Computed values

When one H2 molecule in Ga2O3 glass (one amorphous cell, at its Ga5O5 ring bottleneck, nearest atom 1.58 Å from the center in the gas-free matrix, minimum penetrant–matrix distance H–O 1.95 Å) is calculated with r2SCAN+rVV10 (remark: not checked against measurements; a learned potential made the glass; bonds of the glass change; for the intact gas, which may also react with the glass), the ETS − E_gas for permeation (TS: highest point of the easiest path through the glass, gas: free-gas reference state) is 1.80 eV, the activation energy for diffusion, from the most stable site to the top of the easiest path through the glass is 1.92 eV and the permeation-barrier zero-point correction ΔE_ZPE is 0.18 eV.
When one CH4 molecule in Si27C18O45H54 model of organosilicate glass (SiCOH) with a methyl-to-silicon ratio of 2:3 (at the bottleneck in one periodic cell, closest contact 2.23 Å between H of the gas and H of the glass, opening centred 2.17 Å from the nearest atom of the undisturbed structure) is calculated with rev-vdW-DF2 on r2SCAN+rVV10 geometries (remark: not checked against measurements; the glass is a bond-switching model), the ETS − E_gas for permeation (TS: highest point of the easiest path through the glass, gas: free-gas reference state) is 0.19 eV and the activation energy for diffusion, from the most stable site to the top of the easiest path through the glass is 0.44 eV.
When one HF molecule in SiO2 (amorphous, Si:OH = 6:1, model formula Si36O75H6) (one amorphous cell, at its Si13O13 ring bottleneck, nearest atom 2.08 Å from the center in the gas-free matrix, minimum penetrant–matrix distance H–O 1.59 Å) is calculated with r2SCAN on r2SCAN+rVV10 geometries (remark: not checked against measurements; the glass is a bond-switching model), the ETS − E_gas for permeation (TS: highest point of the easiest path through the glass, gas: free-gas reference state) is 0.10 eV and the activation energy for diffusion, from the most stable site to the top of the easiest path through the glass is 0.63 eV.
We ran rev-vdW-DF2 on r2SCAN+rVV10 geometries on one NO molecule in densified a-SiO2 (one amorphous cell, at its Si7O7 ring bottleneck, nearest atom 1.9 Å from the center in the gas-free matrix, minimum penetrant–matrix distance N–O 2.23 Å) (remark: not checked against measurements; the glass is a bond-switching model; the search can miss sites where the gas takes an electron or reacts; a lower path may be missing) and found that its ETS − E_gas for permeation (TS: highest point of the easiest path through the glass, gas: free-gas reference state) is 2.06 eV and its activation energy for diffusion, from the most stable site to the top of the easiest path through the glass is 1.89 eV.
When one H2O molecule in a-SiCN:H with 39 at.% H (modeled as Si36N22C28H54) (at the bottleneck in one periodic cell, closest contact 1.46 Å between H of the gas and H of the glass, opening centred 2.03 Å from the nearest atom of the undisturbed structure) is calculated with r2SCAN+rVV10 (remark: not checked against measurements; the glass is a bond-switching model; for the intact gas, which may also react with the glass), the ETS − E_gas for permeation (TS: highest point of the easiest path through the glass, gas: free-gas reference state) is -0.20 eV, the activation energy for diffusion, from the most stable site to the top of the easiest path through the glass is 0.41 eV and the permeation-barrier zero-point correction ΔE_ZPE is 0.07 eV.
We ran rev-vdW-DF2 on r2SCAN+rVV10 geometries on one CH4 molecule in Si44N62H26 model of a-SiN:H with 20% hydrogen content (passing through one cell's bottleneck ring (6 Si, 6 N), centered 1.77 Å from the nearest glass atom before insertion, nearest contact H···H = 1.62 Å) (remark: not checked against measurements; the glass is a bond-switching model) and found that its ETS − E_gas for permeation (TS: highest point of the easiest path through the glass, gas: free-gas reference state) is 3.70 eV and its activation energy for diffusion, from the most stable site to the top of the easiest path through the glass is 3.17 eV.
When one NH3 molecule in amorphous SiBCN containing 8 atomic percent hydrogen (modeled as Si28B24N54C8H10) (in the limiting constriction of one cell, whose centre lies 1.35 Å from the nearest atom of the undistorted network, shortest contact 1.63 Å for N···H) is calculated with r2SCAN+rVV10 (remark: not checked against measurements; the glass is a bond-switching model; for the intact gas, which may also react with the glass; the gas only turns or shifts at the saddle; the barrier is only a lower bound for its path; a lower path may be missing), the ETS − E_gas for permeation (TS: highest point of the easiest path through the glass, gas: free-gas reference state) is 0.53 eV, the activation energy for diffusion, from the most stable site to the top of the easiest path through the glass is 2.41 eV and the permeation-barrier zero-point correction ΔE_ZPE is 0.12 eV.
When one Ne atom in Al2O3 glass (one amorphous cell, at its Al6O6 ring bottleneck, nearest atom 0.68 Å from the center in the gas-free matrix, minimum penetrant–matrix distance Ne–O 2.17 Å) is calculated with PBE0-D3(BJ) on r2SCAN+rVV10 geometries (remark: not checked against measurements; a learned potential made the glass; bonds of the glass change), the ETS − E_gas for permeation (TS: highest point of the easiest path through the glass, gas: free-gas reference state) is 3.55 eV and the activation energy for diffusion, from the most stable site to the top of the easiest path through the glass is 3.24 eV.
When one H2 molecule in InGaZnO4 glass is calculated with r2SCAN+rVV10 (remark: not checked against measurements; a learned potential made the glass; for the intact gas, which may also react with the glass; in some cells a lower path may be missing, or the gas reacts beyond the saddle), the overall permeation barrier along the optimal minimum-energy path (MEP) through the glass, referenced to the isolated gas species (5-cell median) is 1.73 eV and the ZPE-corrected permeation barrier (highest point on the lowest-barrier path through the glass, relative to the free gas, median of 5 cells) is 1.91 eV.
We ran PBE0-D3(BJ) on r2SCAN+rVV10 geometries on one H2O molecule in methylated silica glass (SiCOH) with three Si atoms per methyl group (simulation cell Si30C10O55H30) (in the limiting constriction of one cell, whose centre lies 1.13 Å from the nearest atom of the undistorted network, shortest contact 1.84 Å for H···O) (remark: not checked against measurements; the glass is a bond-switching model) and found that its ETS − E_gas for permeation (TS: highest point of the easiest path through the glass, gas: free-gas reference state) is 0.14 eV and its activation energy for diffusion, from the most stable site to the top of the easiest path through the glass is 0.57 eV.
When one H2 molecule in TiO2 glass (one amorphous cell, at its Ti5O5 ring bottleneck, nearest atom 1.67 Å from the center in the gas-free matrix, minimum penetrant–matrix distance H–O 2.03 Å) is calculated with r2SCAN+rVV10 (remark: not checked against measurements; a learned potential made the glass; for the intact gas, which may also react with the glass), the ETS − E_gas for permeation (TS: highest point of the easiest path through the glass, gas: free-gas reference state) is 1.22 eV, the activation energy for diffusion, from the most stable site to the top of the easiest path through the glass is 1.23 eV and the permeation-barrier zero-point correction ΔE_ZPE is 0.18 eV.
When one Ne atom in amorphous SiOCN with 11% H (modelled as Si40O40N18C10H14) (at one cell's bottleneck, in a ring of 11 Si, 2 C, 2 N and 7 O atoms, centred 2.25 Å from the nearest atom of the undisturbed glass, closest contact Ne to H 2.30 Å) is calculated with PBE0-D3(BJ) on r2SCAN+rVV10 geometries (remark: not checked against measurements; the glass is a bond-switching model; the top is approximate, as no saddle converged), the ETS − E_gas for permeation (TS: highest point of the easiest path through the glass, gas: free-gas reference state) is 0.04 eV and the activation energy for diffusion, from the most stable site to the top of the easiest path through the glass is 0.13 eV.
When one He atom in H-free amorphous silicon oxycarbide with 9 at.% C (Si42C10O64 model) is calculated with rev-vdW-DF2 on r2SCAN+rVV10 geometries (remark: not checked against measurements; the glass is a bond-switching model; in some cells the top is approximate, as no saddle converged), the overall permeation barrier along the optimal minimum-energy path (MEP) through the glass, referenced to the isolated gas species (5-cell median) is 0.15 eV and the 5-cell median of the bottleneck energy on the easiest diffusion path through the glass, relative to the most stable site is 0.21 eV.
We ran rev-vdW-DF2 on r2SCAN+rVV10 geometries on one Cl2 molecule in P2O5-SiO2 glass with an atomic ratio Si:P of 8:1 (model composition Si32P4O74) (remark: not checked against measurements; the glass is a bond-switching model; in some cells what the saddle joins is unconfirmed, or the top is approximate, as no saddle converged, or the gas only turns or shifts at the saddle) and found that its overall permeation barrier along the optimal minimum-energy path (MEP) through the glass, referenced to the isolated gas species (5-cell median) is 1.40 eV and its 5-cell median of the bottleneck energy on the easiest diffusion path through the glass, relative to the most stable site is 1.69 eV.
When one Ne atom in Nb2O5 glass is calculated with PBE0-D3(BJ) on r2SCAN+rVV10 geometries (remark: not checked against measurements; a learned potential made the glass; in some cells the top is approximate, as no saddle converged), the overall permeation barrier along the optimal minimum-energy path (MEP) through the glass, referenced to the isolated gas species (5-cell median) is 1.06 eV and the 5-cell median of the bottleneck energy on the easiest diffusion path through the glass, relative to the most stable site is 1.13 eV.
We ran r2SCAN+rVV10 on one H2O molecule in amorphous Al2SiO5 (at one cell's bottleneck, in a ring of 4 Al, 2 Si and 6 O atoms, centred 1.54 Å from the nearest atom of the undisturbed glass, closest contact H to O 1.48 Å) (remark: not checked against measurements; a learned potential made the glass; bonds of the glass change; for the intact gas, which may also react with the glass; a lower path may be missing) and found that its ETS − E_gas for permeation (TS: highest point of the easiest path through the glass, gas: free-gas reference state) is 0.46 eV, its activation energy for diffusion, from the most stable site to the top of the easiest path through the glass is 1.96 eV and its permeation-barrier zero-point correction ΔE_ZPE is 0.14 eV.
We ran r2SCAN on r2SCAN+rVV10 geometries on one He atom in hydrogenated amorphous carbon (a-C:H, 36 at.% H, C96H54 cell) (in the limiting constriction of one cell, whose centre lies 1.68 Å from the nearest atom of the undistorted network, shortest contact 1.77 Å for He···H) (remark: not checked against measurements; the glass is a bond-switching model) and found that its ETS − E_gas for permeation (TS: highest point of the easiest path through the glass, gas: free-gas reference state) is 0.51 eV and its activation energy for diffusion, from the most stable site to the top of the easiest path through the glass is 0.48 eV.
When one Kr atom in hydrogenated amorphous silicon-carbon alloy (a-SiC:H) with 42 at.% H (model composition Si40C44H60) (in one cell's bottleneck window, ringed by 9 silicon and 9 carbon atoms, centered 1.42 Å from the nearest atom of the unperturbed matrix, closest approach 2.16 Å between krypton and hydrogen) is calculated with PBE0-D3(BJ) on r2SCAN+rVV10 geometries (remark: not checked against measurements; the glass is a bond-switching model), the ETS − E_gas for permeation (TS: highest point of the easiest path through the glass, gas: free-gas reference state) is 2.60 eV and the activation energy for diffusion, from the most stable site to the top of the easiest path through the glass is 2.97 eV.
We ran r2SCAN+rVV10 on one Ar atom in organosilicate glass (SiCOH) with CH3/Si = 1 (Si22C22O33H66 model) (in the limiting constriction of one cell, whose centre lies 1.87 Å from the nearest atom of the undistorted network, shortest contact 2.63 Å for Ar···H) (remark: not checked against measurements; the glass is a bond-switching model) and found that its ETS − E_gas for permeation (TS: highest point of the easiest path through the glass, gas: free-gas reference state) is 0.14 eV, its activation energy for diffusion, from the most stable site to the top of the easiest path through the glass is 0.32 eV and its permeation-barrier zero-point correction ΔE_ZPE is 0.01 eV.
We ran PBE0-D3(BJ) on r2SCAN+rVV10 geometries on one H2O molecule in a-SiOₓ (x = 1.75, Si40O70 model) (remark: not checked against measurements; the glass is a bond-switching model) and found that its overall permeation barrier along the optimal minimum-energy path (MEP) through the glass, referenced to the isolated gas species (5-cell median) is 0.38 eV and its 5-cell median of the bottleneck energy on the easiest diffusion path through the glass, relative to the most stable site is 0.80 eV.
We ran rev-vdW-DF2 on r2SCAN+rVV10 geometries on one Xe atom in amorphous sp²-bonded BN (at one cell's bottleneck, in a ring of 7 B and 7 N atoms, centred 1.55 Å from the nearest atom of the undisturbed glass, closest contact Xe to B 2.44 Å) (remark: not checked against measurements; the glass is a bond-switching model; bonds of the glass change) and found that its ETS − E_gas for permeation (TS: highest point of the easiest path through the glass, gas: free-gas reference state) is 5.97 eV and its activation energy for diffusion, from the most stable site to the top of the easiest path through the glass is 6.14 eV.
When one CO molecule in hydrogenated amorphous silicon carbonitride (SiCN:H) with 21% H (modelled as Si46N32C26H28) (at one cell's bottleneck, in a ring of 9 Si, 4 C and 5 N atoms, centred 1.4 Å from the nearest atom of the undisturbed glass, closest contact O to H 1.93 Å) is calculated with PBE0-D3(BJ) on r2SCAN+rVV10 geometries (remark: not checked against measurements; the glass is a bond-switching model; for the intact gas, which may also react with the glass), the ETS − E_gas for permeation (TS: highest point of the easiest path through the glass, gas: free-gas reference state) is 1.94 eV and the activation energy for diffusion, from the most stable site to the top of the easiest path through the glass is 1.88 eV.
When one H2O molecule in HfSiO4 glass (at one supercell's bottleneck, ringed by 2 Hf, 5 Si and 7 O atoms and centred 1.46 Å from the nearest atom of the empty host, with a closest H–O contact of 1.60 Å) is calculated with PBE0-D3(BJ) on r2SCAN+rVV10 geometries (remark: not checked against measurements; a learned potential made the glass; for the intact gas, which may also react with the glass; a lower path may be missing), the ETS − E_gas for permeation (TS: highest point of the easiest path through the glass, gas: free-gas reference state) is 0.71 eV and the activation energy for diffusion, from the most stable site to the top of the easiest path through the glass is 1.97 eV.
We ran r2SCAN+rVV10 on one H2 molecule in MgSiO3 glass (remark: not checked against measurements; a learned potential made the glass; in some cells counted from a lower form of the glass, or a lower path may be missing) and found that its overall permeation barrier along the optimal minimum-energy path (MEP) through the glass, referenced to the isolated gas species (5-cell median) is 1.31 eV, its ZPE-corrected permeation barrier (highest point on the lowest-barrier path through the glass, relative to the free gas, median of 5 cells) is 1.50 eV, its 5-cell median of the bottleneck energy on the easiest diffusion path through the glass, relative to the most stable site is 1.29 eV and its ZPE-corrected diffusion barrier (highest point on the lowest-barrier path through the glass, relative to the most stable site, median of 5 cells) is 1.33 eV.
When one Ar atom in ZrO2 glass (one amorphous cell, at its Zr5O5 ring bottleneck, nearest atom 0.95 Å from the center in the gas-free matrix, minimum penetrant–matrix distance Ar–O 2.41 Å) is calculated with r2SCAN on r2SCAN+rVV10 geometries (remark: not checked against measurements; a learned potential made the glass; bonds of the glass change; a lower path may be missing), the ETS − E_gas for permeation (TS: highest point of the easiest path through the glass, gas: free-gas reference state) is 5.46 eV and the activation energy for diffusion, from the most stable site to the top of the easiest path through the glass is 4.00 eV.
When one H2 molecule in Al3O3N glass (at one supercell's bottleneck, ringed by 5 Al, 2 N and 3 O atoms and centred 1.67 Å from the nearest atom of the empty host, with a closest H–O contact of 1.71 Å) is calculated with r2SCAN on r2SCAN+rVV10 geometries (remark: not checked against measurements; a learned potential made the glass; bonds of the glass change; for the intact gas, which may also react with the glass), the ETS − E_gas for permeation (TS: highest point of the easiest path through the glass, gas: free-gas reference state) is 2.32 eV and the activation energy for diffusion, from the most stable site to the top of the easiest path through the glass is 1.78 eV.
We ran rev-vdW-DF2 on r2SCAN+rVV10 geometries on one H2O molecule in hydrogenated amorphous silicon, with 10% H (modelled as H12Si108) (at one cell's bottleneck, centred 0.65 Å from the nearest atom of the undisturbed glass, closest contact H to H 1.57 Å) (remark: not checked against measurements; a learned potential made the glass; for the intact gas, which may also react with the glass; what the saddle joins is unconfirmed) and found that its ETS − E_gas for permeation (TS: highest point of the easiest path through the glass, gas: free-gas reference state) is 1.37 eV and its activation energy for diffusion, from the most stable site to the top of the easiest path through the glass is 1.55 eV.
When one N2 molecule in fluorosilicate glass (SiOF) with 7% F (modelled as Si36F8O68) (at one cell's bottleneck, in a ring of 9 Si and 9 O atoms, centred 1.68 Å from the nearest atom of the undisturbed glass, closest contact N to F 2.48 Å) is calculated with r2SCAN+rVV10 (remark: not checked against measurements; the glass is a bond-switching model), the ETS − E_gas for permeation (TS: highest point of the easiest path through the glass, gas: free-gas reference state) is 0.91 eV, the activation energy for diffusion, from the most stable site to the top of the easiest path through the glass is 1.20 eV and the permeation-barrier zero-point correction ΔE_ZPE is 0.05 eV.
When one H2O molecule in a-SiOₓ (x = 1.5, Si44O66 model) (one amorphous cell, at its Si7O5 ring bottleneck, nearest atom 2.29 Å from the center in the gas-free matrix, minimum penetrant–matrix distance H–O 1.67 Å) is calculated with r2SCAN on r2SCAN+rVV10 geometries (remark: not checked against measurements; the glass is a bond-switching model), the ETS − E_gas for permeation (TS: highest point of the easiest path through the glass, gas: free-gas reference state) is 0.42 eV and the activation energy for diffusion, from the most stable site to the top of the easiest path through the glass is 0.90 eV.
We ran r2SCAN on r2SCAN+rVV10 geometries on one H2O molecule in amorphous Si4O5N2 (at one cell's bottleneck, in a ring of 9 Si, 2 N and 7 O atoms, centred 2.12 Å from the nearest atom of the undisturbed glass, closest contact O to Si 2.03 Å) (remark: not checked against measurements; a learned potential made the glass; for the intact gas, which may also react with the glass; a lower path may be missing; the top is approximate, as no saddle converged) and found that its ETS − E_gas for permeation (TS: highest point of the easiest path through the glass, gas: free-gas reference state) is 0.28 eV and its activation energy for diffusion, from the most stable site to the top of the easiest path through the glass is 1.21 eV.